DFT results

bare RuAl (110) substrate, surface Al atom (bonded to 6 Ru and 3 Al, and to Ti of the adsorbate; 0.1 Å below the adsorbate-free surface's top heavy atom; one of 2 alike) beside reacted TiCl4 (split into Cl3Ti (on Al and Ru) and Cl (on Al and Ru)), adsorption density 1.00 nm⁻² by PBEsol ΔSCF on r2SCAN+rVV10 geometries (remark: its lab check passed, but had no case like this; other products may be lower) => ΔBE(Al 2p3/2) vs. the substrate peak 0.28 eV
clean α-Al<sub>2</sub>O<sub>3</sub>(0001) surface, Al atom (bonded to 2 C and Cl, and to 3 O of the surface) of intact adsorbed AlMe2Cl, adsorption density 0.73 nm⁻² by PBEsol ΔSCF on r2SCAN+rVV10 geometries (remark: its lab check passed, but had no case like this) => ΔBE(Al 2p3/2) vs. the substrate peak 1.33 eV
clean surface of InGaZnO<sub>4</sub> in the amorphous phase, Al atom (bonded to 3 C, and to O of the surface) of intact adsorbed AlEt3, adsorption density 0.86 nm⁻² by PBEsol ΔSCF on r2SCAN+rVV10 geometries (remark: not checked against measurements; one small patch, and a learned potential made the glass; at best metastable, as a reacted form is lower) => Al 2p3/2 core-electron binding energy shift (ΔCEBE) from Al attached to 3 C in gaseous Al(C2H5)3 -0.34 eV
bare AlN (10-10) substrate, surface Al atom (bonded to 3 N, and to Cl of the adsorbate; 0.1 Å above the adsorbate-free surface's top heavy atom) beside reacted HCl (split into Cl (on Al) and H (on N)), adsorption density 1.08 nm⁻² by HSE06 ΔSCF on r2SCAN+rVV10 geometries (remark: its lab check passed, but had no case like this; other products may be lower) => ΔBE(Al 2p3/2) vs. the substrate peak 0.83 eV
bare NiAl (110) substrate, surface Al atom (bonded to 6 Ni and 3 Al, and to O and C of the adsorbate; 0.1 Å above the adsorbate-free surface's top heavy atom; one of 2 alike) beside intact adsorbed Mo(CO)6, adsorption density 1.08 nm⁻² by PBEsol ΔSCF on r2SCAN+rVV10 geometries (remark: its lab check passed, but had no case like this; at best metastable, as a reacted form is lower) => ΔBE(Al 2p3/2) vs. the substrate peak 0.54 eV
(2×2)-O_hcp/Ru(0001) at θ_O = 0.25, Al atom (in C3H9AlN; bonded to N, and to O and 2 Ru of the surface) of reacted AlH3(NMe3) (split into C3H11AlN (on O and Ru) and H (on Ru)), adsorption density 0.99 nm⁻² by r2SCAN ΔSCF on r2SCAN+rVV10 geometries (remark: not checked against measurements; other products may be lower) => core-level Al 2p3/2 binding-energy shift (relative to Al bonded to 3 H and N in gaseous AlH3(NMe3), after adding the adsorbate-free surface's work function) -0.32 eV, initial-state part of the Al 2p3/2 shift (relative to Al bonded to 3 H and N in gaseous AlH3(NMe3), after adding the adsorbate-free surface's work function) 2.38 eV, final-state (screening) part of the Al 2p3/2 shift (relative to Al bonded to 3 H and N in gaseous AlH3(NMe3), after adding the adsorbate-free surface's work function) -2.70 eV
pristine CoSi<sub>2</sub>(111) terminated by a complete Si–Co–Si triple layer, Al atom (bonded to O and 2 C, and to Co of the surface) of intact adsorbed AlMe2(OiPr), adsorption density 0.91 nm⁻² by RPBE ΔSCF on r2SCAN+rVV10 geometries (remark: not checked against measurements; at best metastable, as a reacted form is lower) => core-level Al 2p3/2 binding-energy shift (relative to Al bonded to O and 2 C in gaseous AlMe2(OiPr), after adding the adsorbate-free surface's work function) -1.74 eV
Si(100)-(2×1), with one F on each dimer atom, Al atom (in CH3AlCl; bonded to C and Cl, and to 2 F of the surface) of reacted AlMe2Cl (split into CH3AlClF (with F from the slab, on F) and CH3 (on Si)), coverage 0.85 per nm² by r2SCAN ΔSCF on r2SCAN+rVV10 geometries (remark: not checked against measurements; other products may be lower) => Al 2p3/2 core-level shift with respect to Al bound to 2 C and Cl in gaseous dimethylaluminum chloride 0.39 eV, initial-state part of the Al 2p3/2 shift (relative to Al bonded to 2 C and Cl in gaseous AlMe2Cl) 1.67 eV, final-state (screening) part of the Al 2p3/2 shift (relative to Al bonded to 2 C and Cl in gaseous AlMe2Cl) -1.28 eV
(101)-oriented α-cristobalite SiO<sub>2</sub> with a single-silanol surface concentration of 4.9 × 10¹⁴ cm⁻², Al atom (bonded to O and 2 C, and to O of the surface) of intact adsorbed AlMe2(OiPr), adsorption density 0.61 nm⁻² by PBEsol ΔSCF on r2SCAN+rVV10 geometries (remark: not checked against measurements) => Al 2p3/2 core-level shift relative to Al bonded to O and 2 C in gas-phase AlMe2(OiPr) -0.59 eV
amorphous Si3N4 with 4.3 NH2 and 4.3 NH per nm², Al atom (bonded to 2 C and Cl, and to N of the surface) of intact adsorbed AlMe2Cl, coverage 0.86 per nm² by PBEsol ΔSCF on r2SCAN+rVV10 geometries (remark: not checked against measurements; one small patch, and a learned potential made the glass; the surface is metastable, as it has a lower form) => Al 2p3/2 core-level shift with respect to Al bound to 2 C and Cl in gaseous dimethylaluminum chloride -3.46 eV
gaseous tris(dimethylamido)aluminium dimer ([Al(NMe2)3]2), Al atom (bonded to 4 N; one of 2 alike), isolated molecule by r2SCAN ΔSCF on r2SCAN+rVV10 geometries (remark: its lab check passed, but lacked some of these elements) => Al 2p3/2 chemical shift referenced to the aluminum atom bonded to 3 Cl in the free AlCl<sub>3</sub> molecule -4.27 eV, initial-state contribution to the aluminum 2p3/2 chemical shift from aluminum with 3 bonded chlorine neighbours in AlCl<sub>3</sub> vapour -3.77 eV, screening term in ΔE<sub>B</sub>(Al 2p3/2) relative to Al bound to 3 Cl in AlCl<sub>3</sub>(g) -0.50 eV